MACE-MPA-0 (machine-learned potential) predicts that orthorhombic AlGaSbAs (space group No. 25) (remark: without LO-TO splitting) has a top zone-centre optical mode of 307 1/cm. SevenNet-0 (machine-learned potential) predicts that Mg2CdCaTe4 (space group Cm) (remark: without LO-TO splitting) has a top zone-centre optical mode of 241 1/cm. GGA-PBEsol gives tetragonal ZrTiCo2Bi2 (space group No. 115) (remark: without LO-TO splitting) a top zone-centre optical mode of 251 1/cm. GGA-PBE gives rock-salt TiN (space group Fm-3m) (remark: without LO-TO splitting) a top zone-centre optical mode of 506 1/cm.